Q: What does r2SCAN+rVV10 give for Pca21 HfO$_2$ with N replacing 1.56% of the anions and H replacing 1.56% of the anions (fully relaxed Hf$_{32}$O$_{62}$NH supercell)?
A: The effective coordination number of H is 2.8 and the mean bond length of H is 2.158 Å.